Calculated properties

Compound  Symmetry  Theory  Result
PdBiO3  #11  DFT-r2SCAN  electron effective mass mn* (density of states) 6.0 mₑ; Nc at room temperature 3.7e+20 cm⁻³; energy separation to the next conduction band 0.35 eV; hole effective mass 1.7 mₑ; hole density-of-states effective mass 2.7 mₑ; NV (300 K) 1.1e+20 cm⁻³
C11H14Cl3NO6  #4  r²SCAN+rVV10  electron effective mass mn* (density of states) 10 mₑ; Nc at room temperature 8.1e+20 cm⁻³; energy separation to the next conduction band 0.00 eV; hole density-of-states effective mass 19 mₑ; NV (300 K) 2.1e+21 cm⁻³; splitting of the top two valence bands 0.00 eV
CrBaLiF6  #14  r²SCAN+U  electron effective mass mn* (density of states) 13 mₑ; Nc at room temperature 1.1e+21 cm⁻³; spacing of the two lowest conduction bands in the spin channel of the CBM 0.00 eV; energy separation to the opposite-spin conduction band minimum 0.84 eV; hole effective mass 40 mₑ; hole density-of-states effective mass 21 mₑ
Na2PO3F  P212121  DFT-r2SCAN  electron effective mass mn* (density of states) 0.53 mₑ; Nc at room temperature 9.8e+18 cm⁻³; energy separation to the next conduction band 0.24 eV; hole effective mass 29 mₑ; hole density-of-states effective mass 22 mₑ; NV (300 K) 2.6e+21 cm⁻³
PuYRbCl6  #163  r²SCAN+rVV10  electron effective mass mn* (density of states) 7.8 mₑ; Nc at room temperature 5.4e+20 cm⁻³; spacing of the two lowest conduction bands in the spin channel of the CBM 0.00 eV; energy separation to the opposite-spin conduction band minimum 0.14 eV; hole density-of-states effective mass 24 mₑ; NV (300 K) 2.9e+21 cm⁻³
BiSr2SbS5  #36  r²SCAN+rVV10  electron effective mass mn* (density of states) 0.43 mₑ; Nc at room temperature 7e+18 cm⁻³; energy separation to the next conduction band 0.31 eV; hole effective mass 0.62 mₑ; hole density-of-states effective mass 1.6 mₑ; NV (300 K) 4.8e+19 cm⁻³
GdCsS2  #166  r²SCAN+rVV10  electron effective mass mn* (density of states) 1.0 mₑ; Nc at room temperature 2.6e+19 cm⁻³; spacing of the two lowest conduction bands in the spin channel of the CBM 0.32 eV; hole effective mass 1.1 mₑ; hole density-of-states effective mass 2.0 mₑ; NV (300 K) 7e+19 cm⁻³
Cs4HI2Br  #10  r²SCAN+rVV10  electron effective mass mn* (density of states) 0.87 mₑ; Nc at room temperature 2e+19 cm⁻³; energy separation to the next conduction band 0.00 eV; hole effective mass 12 mₑ; hole density-of-states effective mass 8.7 mₑ; NV (300 K) 6.5e+20 cm⁻³
Pr3Si2O7Cl3  #4  DFT-r2SCAN  electron effective mass mn* (density of states) 3.1 mₑ; Nc at room temperature 1.4e+20 cm⁻³; energy separation to the next conduction band 0.00 eV; hole effective mass 8.0 mₑ; hole density-of-states effective mass 8.7 mₑ; NV (300 K) 6.4e+20 cm⁻³
CoLi5Cl8  #65  r²SCAN+U  electron effective mass mn* (density of states) 8.7 mₑ; Nc at room temperature 6.4e+20 cm⁻³; energy separation to the next conduction band 0.01 eV; hole effective mass 3.6 mₑ; hole density-of-states effective mass 6.3 mₑ; NV (300 K) 3.9e+20 cm⁻³
EuCsP4O12  #14  DFT-r2SCAN  electron effective mass mn* (density of states) 17 mₑ; Nc at room temperature 1.8e+21 cm⁻³; spacing of the two lowest conduction bands in the spin channel of the CBM 0.00 eV; energy separation to the opposite-spin conduction band minimum 3.79 eV; hole effective mass 27 mₑ; hole density-of-states effective mass 7.7 mₑ
GaZr2(PO4)3  R-3c  DFT-r2SCAN  electron effective mass mn* (density of states) 12 mₑ; Nc at room temperature 1e+21 cm⁻³; energy separation to the next conduction band 0.00 eV; hole effective mass 5.8 mₑ; hole density-of-states effective mass 6.6 mₑ; NV (300 K) 4.3e+20 cm⁻³